trigonal Mn4FeGe3 in P-31m
functional: PBEsol+DMFT
maximum PM-phase persistent d-shell moment: 3.124 Bohr magnetons
largest instantaneous d-shell moment m_inst: 3.373 Bohr magnetons

trigonal Mn2N in P-31m, O_N (site 1 of 2), 1-in-9 replacement
functional: PBEsol+DMFT
maximum PM-phase persistent d-shell moment: 3.502 Bohr magnetons
largest instantaneous d-shell moment m_inst: 3.738 Bohr magnetons